According to rVV10, monoclinic ordered PbS0.25Se0.25Te0.5 (space group Pm, monoclinic) has a ρ_calc of 7.455 g/cm^3, a mean nearest-neighbour (NN) spacing of 3.008 Å, a unit-cell parameter a of 4.577 Å, a unit-cell parameter b of 4.496 Å, a lattice parameter c of 12.94 Å and a β (conventional cell) of 90.44 deg.